Simulation summary

At the PBEsol level, the (001) surface of Fe2Ni [Cmcm] (3.4 Å film) shows a WF of 4.5 eV.